{"compound": "RbLaS2", "space_group": "R-3m", "system": "gap: G0W0", "method": "the Bethe-Salpeter equation (on r2SCAN's bands)", "BSE binding energy of the lowest singlet exciton [eV]": 0.530, "energy separation from S_1 to the first bright excitonic state [meV]": 0.000, "E(first non-dark singlet) − E(S_1) [meV]": 0.000, "total oscillator strength of the first bright excitonic transition [per nm³]": 0.18, "lowest bright exciton oscillator strength for optimally polarised light [per nm³]": 0.3, "exciton singlet–triplet splitting [meV]": 136.9}